Simulation summary

pristine NiAl (110) facet, surface Ni atom (bonded to 6 Al and 4 Ni, and to Si of the adsorbate; 0.2 Å below the adsorbate-free surface's top heavy atom) beside intact adsorbed Si(OEt)4, coverage 1.08 per nm²
functional: RPBE ΔSCF on r2SCAN+rVV10 geometries
remark: its lab check passed, but had no case like this; partly dissociated, with a bond stretched by over 18%
Ni 2p3/2 BE (vs. E$_F$, one-point calibration to experiment): 853.28 eV
nickel 2p3/2 core-electron binding energy shift (ΔCEBE) from the same level in the substrate: 0.41 eV

bare (010) surface of NiSi (space group Pnma, b < a and b < c), surface Ni atom (bonded to 4 Si, and to C and In of the adsorbate; 0.4 Å above the adsorbate-free surface's top heavy atom) beside intact adsorbed InMe3, coverage 0.89 per nm²
functional: PBEsol ΔSCF on r2SCAN+rVV10 geometries
remark: its lab check passed, but had no case like this; the thin slab distorts; the surface is metastable, as it has a lower form; partly dissociated, with a bond stretched by over 18%; its calibration, in a metal, may not carry over; at best metastable, as a reacted form is lower
Ni 2p3/2 BE (vs. E$_F$, one-point calibration to experiment): 853.14 eV